Crystal & Symmetry & Case & Method & Remark & Result \\
\hline
β-Si$_3$N$_4$(0001) with 6.0 NH$_2$/nm² and 6.0 NH/nm² & - & band of the bend of NH bonded to Hf and Si (one mode per cell) at the reacting site after the step N-H* + Hf(MeCp)2Me(OMe) → N-Hf(MeCp)2(OMe)* + CH4, 1.5 nm² cell & PBEsol & such values missed their lab check in r2SCAN+rVV10; the product may have lower forms & harmonic vibrational frequency 1069 cm⁻¹ \\
diamond cubic elemental silicon & Fd$\bar{3}$m, No. 227 & substitutional Pt atom next to the H interstitial (Pt$_\text{Si}$–H$_\text{i}$), charge -1, C1 but nearly Cs symmetry, local vibrational mode: the 3rd highest of 3, a bend or wag of H across its bond to Pt & r2SCAN & the ground state's spin is unsure & harmonic frequency 578 cm⁻¹; harmonic frequency calculated in the 64-atom host supercell with one k-point 609 cm⁻¹; harmonic frequency with ³⁰Si replacing ²⁸Si at a nearby Si site 577 cm⁻¹ \\
(101)-oriented alpha-cristobalite SiO$_2$ with 4.9 surface NH$_2$ sites per nm² & - & band of the rock of CH3 bonded to C (mixed with the rock of CH3 bonded to N; rock of CH2 bonded to C and N; the highest in wavenumber of 4 such; one mode per cell) at the reacting site after the step N-H* + Hf(NEtMe)4 → N-Hf(NEtMe)3* + HNEtMe, 1.6 nm² cell & r²SCAN+rVV10 & such values missed their lab check in r2SCAN+rVV10; one of several forms of this termination; the product may have lower forms & harmonic vibrational frequency 1224 cm⁻¹ \\
monoclinic hafnium dioxide & - & B interstitial (B$_\text{i}$), charge +3, C1 symmetry, local vibrational mode: the highest of 3 & RPBE at r²SCAN's lattice & its lab check passed, but had no case like this; the structure may be metastable in r2SCAN & harmonic frequency 1083 cm⁻¹ \\
4H-carborundum & P6$_3$mc, No. 186 & N substituting for C next to N substituting for C (N$_\text{C}$–N$_\text{C}$), 4H polytype, charge 0, Cs symmetry, local vibrational mode: the 2nd highest of 2, in a phonon gap & RPBE at r²SCAN's lattice & its lab check passed, but had no case like this & harmonic frequency 653 cm⁻¹ \\
GaN(0001), with OH on three in four of the top Ga atoms and H2O on the rest & - & band of the torsion of OH2 bonded to Ga (mixed with the torsion of OH bonded to Ga; the 3rd highest in wavenumber of 3 such; one mode per cell), 1.0 nm² cell & r²SCAN+rVV10 & the slab has an unscreened polarization field & harmonic vibrational frequency 740 cm⁻¹; ω$_{harm}$ (D in place of H) 538 cm⁻¹ \\